Computed values

Compound  Case  Method  Remark  Result
Si dangling bond with three N back-bonds and added SH near the Si3N4 interface on the polar faces of GaN  interface 2 between GaN (N face, (000-1)) and amorphous Si3N4, 5.1 Å into the Si3N4  HISS  one site in one model; a metastable level in HSE06; a lower structure may be missing; the passivant also bonds to other atoms; its rebonding leaves an atom further out short of a bond; the defect moves or rebonds away from this site; the carrier is trapped on other atoms nearby; its depth differs with its charge; the same calculation in HSE06 missed its lab check  (+2/+1) charge transition level above the VBM of GaN 3.10 eV
an O vacancy with added 2 H near the interface of Al2O3 on GaN(0001)  1.1 Å into the amorphous Al2O3 from interface 1, the Ga face, (0001), of GaN against Al2O3  HISS  one site in one model; a metastable level in HSE06; the same calculation in HSE06 missed its lab check  (+2/+1) charge transition level above the VBM of GaN 3.80 eV; (+1/0) charge transition level above the VBM of GaN 1.68 eV